Computed values

formula  symmetry  system  measured  theory  remark  result
Zr4C2SiSn  P-6m2  neutral C vacancy, 32-atom cell  -  r2SCAN  -  near-Fermi-level density of states (DOS, window half-width ≈ 0.4 eV) 0.429 states/eV per atom
ordered In0.25Ga0.75P0.75As0.25  Pm  neutral P antisite on the In site, vs. pure elements, 32 atoms/cell  -  r2SCAN  -  defect formation energy 2.44 eV
La2Si2O7  P43212  -  -  r2SCAN  -  highest zone-center phonon frequency of the computed cell 992.0 cm⁻¹
GaCo4Se8  F-43m  -  -  HSEsol  -  near-Fermi-level density of states (DOS, window half-width ≈ 0.4 eV) 0.317 states/eV per atom
CaLa2Ni4Ga2  C2/m  (001) surface, 8.0 Å film  -  HSE06  -  work function Φ 2.43 eV
ordered ZnSe0.5Te0.5  P3m1  Sb atom occupying a Zn lattice site (next to 1 Se and 3 Te), site fraction 1/18  undoped ZnSe0.5Te0.5 (alloy, F-43m): band gap 2.12 eV  HSE06  -  computed largest spacing between adjacent energy levels near the Fermi level 1.174 eV; computed HOMO-LUMO energy gap ΔEHL 0.000 eV
PdLa3  Pnma  (100)-oriented surface, slab thickness = 7.2 Å  -  r2SCAN+SOC  -  work function Φ 2.85 eV
GaAsS3Se  P1  neutral As vacancy, 36-atom host supercell  -  WC  -  total magnetic moment per cell 1 Bohr magnetons; largest atomic spin magnetic moment 0.311 Bohr magnetons
hexagonal LiO  -  Br atom occupying a Li lattice site (site 2 of 2), site fraction 1/16  -  PBEsol  -  energy of substitution 5.37 eV
Ni9Pd2Co  P4/mmm  neutral Ni vacancy (site 2 of 4), vs. pure elements, 48 atoms/cell  -  r2SCAN+rVV10  doubtful: it includes the strain energy of another functional's geometry  defect formation energy 1.36 eV
PtNi  C2/m  Zn atom occupying a Ni lattice site (next to 4 Ni and 8 Pt), site fraction 1/16  -  r2SCAN  -  near-Fermi-level density of states (DOS, window half-width ≈ 0.4 eV) 0.958 states/eV per atom; spin polarisation near the Fermi level -50.07 %; total magnetic moment per cell 17.14 Bohr magnetons; largest atomic spin magnetic moment 1.022 Bohr magnetons
MgY2SiO6  R-3  neutral Mg vacancy, 40-atom cell, from the pure elements  -  r2SCAN+D3(BJ)  -  defect formation energy 9.18 eV
Al5W  P6322  Sn atom occupying an Al lattice site (site 1 of 3), site fraction 1/30  -  HSE06  -  near-Fermi-level density of states (DOS, window half-width ≈ 0.4 eV) 0.177 states/eV per atom
SnRuMnTi  F-43m  -  -  PBEsol  -  magnetization M 0.23 μB/atom
Cr2Rh  Fd-3m  Co substituting for Rh, 1 in 8  -  revTPSS  -  near-Fermi-level density of states (DOS, window half-width ≈ 0.4 eV) 0.873 states/eV per atom
Pt4In  Imma  (001) surface, 6.9 Å film  -  HSE06  doubtful: it includes the strain energy of another functional's geometry  γ_surf 1.62 J/m^2